DFT results

compound	space group	system	method	V/N [Å³/atom]
rhombohedral GdNaSSe	R3m, rhombohedral	+3% biaxial strain in the (0001) plane	PBEsol	25
hexagonal SiGe	P-6m2, hexagonal	-1% biaxial strain in the (10-10) plane	GFN1-xTB (tight binding)	23
rhombohedral Ni3Li2F8	R-3m, rhombohedral	-	rev-vdW-DF2	11
Fe3N4	Fd-3m	-	PBE	9